DFT results

a mean-field microkinetic model on optB88-vdW//rev-vdW-DF2 (worse than guessing on published processes) gives thermal ALD of TiSi2 on Si-terminated C54-TiSi2(111) using a TiBr4/SiCl4/H2 pulse sequence (doses: 10 Pa for 2 s then 100 Pa for 10 s then 100 Pa for 10 s, with 5 s purges) (remark: this model missed its lab check; saturation is unsure, as dense layers rebuild the surface; no growth of TiSi2, with solid TiCl3 favoured; that may be false, as this functional puts deposition too far uphill; not yet steady) a net Si growth per cycle (100 °C) of -0.012 atoms/nm² and a net Ti growth per cycle (100 °C) of -0.0059 atoms/nm².

a mean-field microkinetic model on optB88-vdW//rev-vdW-DF2 (worse than guessing on published processes) gives thermal ALD of TaSi2 on Si-terminated TaSi2(10-12) from Ta((CH3)3CN)(N(CH3)2)3, then SiH4, then H2 (doses: 10 Pa for 2 s then 100 Pa for 10 s then 100 Pa for 10 s, with 5 s purges) (remark: this model missed its lab check; growth from the precursor alone may be false; the model has no sink for the precursor's carbon, so any that stays limits growth; saturation is unsure, as dense layers rebuild the surface; no growth of TaSi2, with solid Si3N4 favoured; that may be false, as this functional puts deposition too far uphill; the precursor alone deposits more if its residues can form a compound) a net Si growth per cycle (300 °C) of 0.00 atoms/nm², a net Ta growth per cycle (300 °C) of 0.00 atoms/nm², a net Si growth per cycle (400 °C) of 0.00 atoms/nm² and a net Ta growth per cycle (400 °C) of 0.00 atoms/nm².

a mean-field microkinetic model on r²SCAN+rVV10//rev-vdW-DF2 (worse than guessing on published processes) gives thermally activated (plasma-free) ALD of WSi2 on tetragonal WSi2(112) with Si termination, exposures in the order W(C6H6)2, SiHCl3, H2 (doses: 10 Pa for 2 s then 100 Pa for 10 s then 100 Pa for 10 s, with 5 s purges) (remark: this model missed its lab check; the model has no sink for the precursor's carbon, so any that stays limits growth; some by-products' volatility is assumed; no growth of WSi2, with solid SiC favoured; that may be false, as this functional puts deposition too far uphill; the lack of growth may be false, as a ligand can't leave in the model) a net Si growth per cycle (100 °C) of 0.00 atoms/nm², a net W growth per cycle (100 °C) of 0.00 atoms/nm², a net Si growth per cycle (200 °C) of 0.00 atoms/nm² and a net W growth per cycle (200 °C) of 0.00 atoms/nm².